Calculated properties

| formula | space group | functional | Nv*K* (electrons, HSE06) | me* (HSE06, lightest direction) [m₀] | maximum eigenvalue of the electron effective mass tensor at the HSE06 level [m₀] | HSE06 minimum direct CB1–CB2 splitting near the CBM [eV] | assured electron Fermi-surface complexity factor Nv*K* at the HSE06 level | assured conduction-band density of states effective mass at the HSE06 level [m₀] |
|---|---|---|---|---|---|---|---|---|
| Ba2BiInSe5 | Cmc21 | HSE06 | 1.8 | 0.27 | 3.55 | 0.02 | 1.1 | 0.51 |